DFT results

diamond (Fd-3m) with Bi_C defects at a concentration of 1.4×10²¹ cm⁻³ (site fraction 0.781%), periodic array of neutral dopants, at the undoped r2SCAN lattice, no spin-orbit coupling by LAK on r²SCAN geometries (remark: not checked against measurements; its carriers are neither clearly free nor bound) -> mean energy of the majority-spin Bi s level in the conduction band (above the valence band edge) 4.48 eV, bottom of the majority-spin Bi s level in the conduction band (above the valence band edge) 4.11 eV, top of the majority-spin Bi s level in the conduction band (above the valence band edge) 4.64 eV, filling of the majority-spin Bi s level in the conduction band 52 %, share on Bi of the majority-spin Bi s level in the conduction band 33 %